Computed values

With r²SCAN, we obtain for Zr6Si2B in P-62m (remark: metallic, and in good metals electrons carry most of the heat) a κel at 300 K from the Wiedemann–Franz relation of 11 W/m-K, a ratio of bulk modulus to shear modulus of 1.66, a longitudinal elastic wave velocity (vl) of 6.26 km s⁻¹, a speed of sound (transverse waves) of 3.62 km s⁻¹, an average speed of sound of 4.02 km s⁻¹, a Debye temperature TD of 450 K and an amorphous limit of the lattice thermal conductivity of 1.1 W/m-K.
Calculations on Hf5Ge3 in P63/mcm with r²SCAN (remark: metallic, and in good metals electrons carry most of the heat) yield a κel at 300 K from the Wiedemann–Franz relation of 20 W/m-K, a ratio of bulk modulus to shear modulus of 1.72, a longitudinal elastic wave velocity (vl) of 4.54 km s⁻¹, a speed of sound (transverse waves) of 2.60 km s⁻¹, an average speed of sound of 2.89 km s⁻¹, a Debye temperature TD of 322 K and an amorphous limit of the lattice thermal conductivity of 0.76 W/m-K.
With r²SCAN, we obtain for PdZn7 in Fm-3m (remark: metallic, and in good metals electrons carry most of the heat) a κel at 300 K from the Wiedemann–Franz relation of 130 W/m-K, a ratio of bulk modulus to shear modulus of 2.92, a longitudinal elastic wave velocity (vl) of 4.43 km s⁻¹, a speed of sound (transverse waves) of 2.15 km s⁻¹, an average speed of sound of 2.41 km s⁻¹, a Debye temperature TD of 299 K and an amorphous limit of the lattice thermal conductivity of 0.84 W/m-K.
With r²SCAN, we obtain for ScMgPd6 in P4/mmm (remark: metallic, and in good metals electrons carry most of the heat) a κel at 300 K from the Wiedemann–Franz relation of 48 W/m-K, a ratio of bulk modulus to shear modulus of 3.03, a longitudinal elastic wave velocity (vl) of 4.76 km s⁻¹, a speed of sound (transverse waves) of 2.28 km s⁻¹, an average speed of sound of 2.56 km s⁻¹, a Debye temperature TD of 306 K and an amorphous limit of the lattice thermal conductivity of 0.84 W/m-K.
Calculations on V2Pd in P4/nmm with r²SCAN (remark: metallic, and in good metals electrons carry most of the heat) yield a κel at 300 K from the Wiedemann–Franz relation of 29 W/m-K, a ratio of bulk modulus to shear modulus of 3.09, a longitudinal elastic wave velocity (vl) of 5.37 km s⁻¹, a speed of sound (transverse waves) of 2.55 km s⁻¹, an average speed of sound of 2.87 km s⁻¹, a Debye temperature TD of 356 K and an amorphous limit of the lattice thermal conductivity of 1.0 W/m-K.
With r²SCAN, we obtain for Ta4Co3 in P6/mmm (remark: metallic, and in good metals electrons carry most of the heat) a κel at 300 K from the Wiedemann–Franz relation of 20 W/m-K, a ratio of bulk modulus to shear modulus of 1.90, a longitudinal elastic wave velocity (vl) of 5.01 km s⁻¹, a speed of sound (transverse waves) of 2.79 km s⁻¹, an average speed of sound of 3.11 km s⁻¹, a Debye temperature TD of 378 K and an amorphous limit of the lattice thermal conductivity of 0.99 W/m-K.
Calculations on Ti2CN in R-3m with r²SCAN (remark: metallic, and in good metals electrons carry most of the heat) yield a κel at 300 K from the Wiedemann–Franz relation of 56 W/m-K, a ratio of bulk modulus to shear modulus of 1.35, a longitudinal elastic wave velocity (vl) of 10.4 km s⁻¹, a speed of sound (transverse waves) of 6.35 km s⁻¹, an average speed of sound of 7.01 km s⁻¹, a Debye temperature TD of 976 K and an amorphous limit of the lattice thermal conductivity of 2.8 W/m-K.
With r²SCAN, we obtain for Zr3NiIr2ZnAl2 in Amm2 (remark: metallic, and in good metals electrons carry most of the heat) a κel at 300 K from the Wiedemann–Franz relation of 16 W/m-K, a ratio of bulk modulus to shear modulus of 2.82, a longitudinal elastic wave velocity (vl) of 5.11 km s⁻¹, a speed of sound (transverse waves) of 2.51 km s⁻¹, an average speed of sound of 2.82 km s⁻¹, a Debye temperature TD of 328 K and an amorphous limit of the lattice thermal conductivity of 0.86 W/m-K.
Calculations on BaAuIn2Ge in I4mm with r²SCAN (remark: metallic, and in good metals electrons carry most of the heat) yield a κel at 300 K from the Wiedemann–Franz relation of 32 W/m-K, a ratio of bulk modulus to shear modulus of 2.14, a longitudinal elastic wave velocity (vl) of 3.35 km s⁻¹, a speed of sound (transverse waves) of 1.80 km s⁻¹, an average speed of sound of 2.01 km s⁻¹, a Debye temperature TD of 202 K and an amorphous limit of the lattice thermal conductivity of 0.44 W/m-K.
Calculations on ordered ScGa0.5Al1.5 in Pmm2 with r²SCAN (remark: metallic, and in good metals electrons carry most of the heat) yield a Wiedemann–Franz estimate of the electron thermal conductivity in PBEsol at 300 K of 43 W/m-K, a ratio of bulk modulus to shear modulus of 1.25, a longitudinal elastic wave velocity (vl) of 7.11 km s⁻¹, a speed of sound (transverse waves) of 4.42 km s⁻¹, an average speed of sound of 4.87 km s⁻¹, a Debye temperature TD of 554 K and an amorphous limit of the lattice thermal conductivity of 1.3 W/m-K.
Calculations on rock salt scandium monosulphide in Fm-3m with r²SCAN (remark: metallic, and in good metals electrons carry most of the heat) yield a κel at 300 K from the Wiedemann–Franz relation of 22 W/m-K, a ratio of bulk modulus to shear modulus of 1.82, a longitudinal elastic wave velocity (vl) of 7.16 km s⁻¹, a speed of sound (transverse waves) of 4.03 km s⁻¹, an average speed of sound of 4.49 km s⁻¹, a Debye temperature TD of 513 K and an amorphous limit of the lattice thermal conductivity of 1.2 W/m-K.
With r²SCAN, we obtain for SrAuAl3 in I4mm (remark: metallic, and in good metals electrons carry most of the heat) a κel at 300 K from the Wiedemann–Franz relation of 57 W/m-K, a ratio of bulk modulus to shear modulus of 1.78, a longitudinal elastic wave velocity (vl) of 4.76 km s⁻¹, a speed of sound (transverse waves) of 2.70 km s⁻¹, an average speed of sound of 3.00 km s⁻¹, a Debye temperature TD of 322 K and an amorphous limit of the lattice thermal conductivity of 0.73 W/m-K.
Calculations on Ca3CuAl3Sn2 in P-62m with r²SCAN (remark: metallic, and in good metals electrons carry most of the heat) yield a κel at 300 K from the Wiedemann–Franz relation of 21 W/m-K, a ratio of bulk modulus to shear modulus of 1.35, a longitudinal elastic wave velocity (vl) of 5.26 km s⁻¹, a speed of sound (transverse waves) of 3.21 km s⁻¹, an average speed of sound of 3.55 km s⁻¹, a Debye temperature TD of 373 K and an amorphous limit of the lattice thermal conductivity of 0.81 W/m-K.
Calculations on RuAl3 in Cmcm with r²SCAN (remark: metallic, and in good metals electrons carry most of the heat) yield a κel at 300 K from the Wiedemann–Franz relation of 25 W/m-K, a ratio of bulk modulus to shear modulus of 1.68, a longitudinal elastic wave velocity (vl) of 7.01 km s⁻¹, a speed of sound (transverse waves) of 4.04 km s⁻¹, an average speed of sound of 4.48 km s⁻¹, a Debye temperature TD of 541 K and an amorphous limit of the lattice thermal conductivity of 1.4 W/m-K.
With r²SCAN, we obtain for Zr3Si2 in P4/mbm (remark: metallic, and in good metals electrons carry most of the heat) a κel at 300 K from the Wiedemann–Franz relation of 21 W/m-K, a ratio of bulk modulus to shear modulus of 1.45, a longitudinal elastic wave velocity (vl) of 6.72 km s⁻¹, a speed of sound (transverse waves) of 4.02 km s⁻¹, an average speed of sound of 4.45 km s⁻¹, a Debye temperature TD of 499 K and an amorphous limit of the lattice thermal conductivity of 1.2 W/m-K.
With r²SCAN, we obtain for CaCo2As2 in I4/mmm (remark: metallic, and in good metals electrons carry most of the heat) a Wiedemann–Franz estimate of the electron thermal conductivity in PBEsol at 300 K of 31 W/m-K, a ratio of bulk modulus to shear modulus of 1.59, a longitudinal elastic wave velocity (vl) of 5.17 km s⁻¹, a speed of sound (transverse waves) of 3.02 km s⁻¹, an average speed of sound of 3.35 km s⁻¹, a Debye temperature TD of 394 K and an amorphous limit of the lattice thermal conductivity of 0.97 W/m-K.
With r²SCAN, we obtain for LaCo2GeP in I4mm (remark: metallic, and in good metals electrons carry most of the heat) a Wiedemann–Franz estimate of the electron thermal conductivity in PBEsol at 300 K of 27 W/m-K, a ratio of bulk modulus to shear modulus of 1.53, a longitudinal elastic wave velocity (vl) of 5.35 km s⁻¹, a speed of sound (transverse waves) of 3.16 km s⁻¹, an average speed of sound of 3.50 km s⁻¹, a Debye temperature TD of 410 K and an amorphous limit of the lattice thermal conductivity of 1.0 W/m-K.
Calculations on BaRhGe3 in I4mm with r²SCAN (remark: metallic, and in good metals electrons carry most of the heat) yield a κel at 300 K from the Wiedemann–Franz relation of 26 W/m-K, a ratio of bulk modulus to shear modulus of 2.01, a longitudinal elastic wave velocity (vl) of 4.45 km s⁻¹, a speed of sound (transverse waves) of 2.43 km s⁻¹, an average speed of sound of 2.71 km s⁻¹, a Debye temperature TD of 292 K and an amorphous limit of the lattice thermal conductivity of 0.68 W/m-K.
With r²SCAN, we obtain for V2GaC in R3m (remark: metallic, and in good metals electrons carry most of the heat) a κel at 300 K from the Wiedemann–Franz relation of 38 W/m-K, a ratio of bulk modulus to shear modulus of 1.42, a longitudinal elastic wave velocity (vl) of 7.52 km s⁻¹, a speed of sound (transverse waves) of 4.53 km s⁻¹, an average speed of sound of 5.01 km s⁻¹, a Debye temperature TD of 656 K and an amorphous limit of the lattice thermal conductivity of 1.8 W/m-K.
Calculations on Ca3AuIn3Ge2 in P-62m with r²SCAN (remark: metallic, and in good metals electrons carry most of the heat) yield a κel at 300 K from the Wiedemann–Franz relation of 31 W/m-K, a ratio of bulk modulus to shear modulus of 1.43, a longitudinal elastic wave velocity (vl) of 4.24 km s⁻¹, a speed of sound (transverse waves) of 2.55 km s⁻¹, an average speed of sound of 2.82 km s⁻¹, a Debye temperature TD of 293 K and an amorphous limit of the lattice thermal conductivity of 0.63 W/m-K.
With r²SCAN, we obtain for YFe4Al8 in I4/mmm (remark: metallic, and in good metals electrons carry most of the heat) a Wiedemann–Franz estimate of the electron thermal conductivity in PBEsol at 300 K of 33 W/m-K, a ratio of bulk modulus to shear modulus of 1.33, a longitudinal elastic wave velocity (vl) of 7.15 km s⁻¹, a speed of sound (transverse waves) of 4.38 km s⁻¹, an average speed of sound of 4.84 km s⁻¹, a Debye temperature TD of 589 K and an amorphous limit of the lattice thermal conductivity of 1.5 W/m-K.
With r²SCAN, we obtain for Ca2Pt3Si in R-3m (remark: metallic, and in good metals electrons carry most of the heat) a κel at 300 K from the Wiedemann–Franz relation of 33 W/m-K, a ratio of bulk modulus to shear modulus of 2.44, a longitudinal elastic wave velocity (vl) of 4.43 km s⁻¹, a speed of sound (transverse waves) of 2.28 km s⁻¹, an average speed of sound of 2.56 km s⁻¹, a Debye temperature TD of 291 K and an amorphous limit of the lattice thermal conductivity of 0.73 W/m-K.
Calculations on TiNiRuAl in F-43m with r²SCAN (remark: metallic, and in good metals electrons carry most of the heat) yield a κel at 300 K from the Wiedemann–Franz relation of 36 W/m-K, a ratio of bulk modulus to shear modulus of 2.21, a longitudinal elastic wave velocity (vl) of 6.56 km s⁻¹, a speed of sound (transverse waves) of 3.48 km s⁻¹, an average speed of sound of 3.89 km s⁻¹, a Debye temperature TD of 490 K and an amorphous limit of the lattice thermal conductivity of 1.3 W/m-K.
Calculations on Mg6PdAg2 in P-3m1 with r²SCAN (remark: metallic, and in good metals electrons carry most of the heat) yield a κel at 300 K from the Wiedemann–Franz relation of 140 W/m-K, a ratio of bulk modulus to shear modulus of 2.14, a longitudinal elastic wave velocity (vl) of 4.60 km s⁻¹, a speed of sound (transverse waves) of 2.47 km s⁻¹, an average speed of sound of 2.76 km s⁻¹, a Debye temperature TD of 310 K and an amorphous limit of the lattice thermal conductivity of 0.75 W/m-K.
With r²SCAN, we obtain for TiGe in Cmcm (remark: metallic, and in good metals electrons carry most of the heat) a κel at 300 K from the Wiedemann–Franz relation of 19 W/m-K, a ratio of bulk modulus to shear modulus of 1.94, a longitudinal elastic wave velocity (vl) of 6.00 km s⁻¹, a speed of sound (transverse waves) of 3.32 km s⁻¹, an average speed of sound of 3.70 km s⁻¹, a Debye temperature TD of 437 K and an amorphous limit of the lattice thermal conductivity of 1.1 W/m-K.
With r²SCAN, we obtain for Hf3CN2 in P-3m1 (remark: metallic, and in good metals electrons carry most of the heat) a κel at 300 K from the Wiedemann–Franz relation of 52 W/m-K, a ratio of bulk modulus to shear modulus of 1.43, a longitudinal elastic wave velocity (vl) of 6.21 km s⁻¹, a speed of sound (transverse waves) of 3.74 km s⁻¹, an average speed of sound of 4.13 km s⁻¹, a Debye temperature TD of 539 K and an amorphous limit of the lattice thermal conductivity of 1.5 W/m-K.
With r²SCAN, we obtain for Ti6PdSb2 in P-62m (remark: metallic, and in good metals electrons carry most of the heat) a κel at 300 K from the Wiedemann–Franz relation of 11 W/m-K, a ratio of bulk modulus to shear modulus of 2.04, a longitudinal elastic wave velocity (vl) of 5.74 km s⁻¹, a speed of sound (transverse waves) of 3.13 km s⁻¹, an average speed of sound of 3.49 km s⁻¹, a Debye temperature TD of 396 K and an amorphous limit of the lattice thermal conductivity of 0.97 W/m-K.
Calculations on Ni7Ge in Fm-3m with r²SCAN (remark: metallic, and in good metals electrons carry most of the heat) yield a Wiedemann–Franz estimate of the electron thermal conductivity in PBEsol at 300 K of 79 W/m-K, a ratio of bulk modulus to shear modulus of 2.20, a longitudinal elastic wave velocity (vl) of 6.02 km s⁻¹, a speed of sound (transverse waves) of 3.20 km s⁻¹, an average speed of sound of 3.58 km s⁻¹, a Debye temperature TD of 482 K and an amorphous limit of the lattice thermal conductivity of 1.4 W/m-K.
With r²SCAN, we obtain for MgCu2-type HfMo2 (remark: metallic, and in good metals electrons carry most of the heat) a κel at 300 K from the Wiedemann–Franz relation of 60 W/m-K, a ratio of bulk modulus to shear modulus of 2.89, a longitudinal elastic wave velocity (vl) of 5.12 km s⁻¹, a speed of sound (transverse waves) of 2.49 km s⁻¹, an average speed of sound of 2.80 km s⁻¹, a Debye temperature TD of 319 K and an amorphous limit of the lattice thermal conductivity of 0.82 W/m-K.
Calculations on SrAg2Zn3 in P6/mmm with r²SCAN (remark: metallic, and in good metals electrons carry most of the heat) yield a κel at 300 K from the Wiedemann–Franz relation of 51 W/m-K, a ratio of bulk modulus to shear modulus of 2.45, a longitudinal elastic wave velocity (vl) of 3.85 km s⁻¹, a speed of sound (transverse waves) of 1.98 km s⁻¹, an average speed of sound of 2.22 km s⁻¹, a Debye temperature TD of 245 K and an amorphous limit of the lattice thermal conductivity of 0.60 W/m-K.
With r²SCAN, we obtain for SrAuSi3 in I4mm (remark: metallic, and in good metals electrons carry most of the heat) a κel at 300 K from the Wiedemann–Franz relation of 32 W/m-K, a ratio of bulk modulus to shear modulus of 1.93, a longitudinal elastic wave velocity (vl) of 4.90 km s⁻¹, a speed of sound (transverse waves) of 2.71 km s⁻¹, an average speed of sound of 3.02 km s⁻¹, a Debye temperature TD of 335 K and an amorphous limit of the lattice thermal conductivity of 0.80 W/m-K. Measurements on SrAuSi3 (I4mm) find a Debye temperature of 410 K (BaNiSn3 type, polycrystal, calorimetric, specific heat).
Calculations on CaCo2P2 in I4/mmm with r²SCAN (remark: metallic, and in good metals electrons carry most of the heat) yield a Wiedemann–Franz estimate of the electron thermal conductivity in PBEsol at 300 K of 37 W/m-K, a ratio of bulk modulus to shear modulus of 1.15, a longitudinal elastic wave velocity (vl) of 6.44 km s⁻¹, a speed of sound (transverse waves) of 4.09 km s⁻¹, an average speed of sound of 4.50 km s⁻¹, a Debye temperature TD of 555 K and an amorphous limit of the lattice thermal conductivity of 1.4 W/m-K.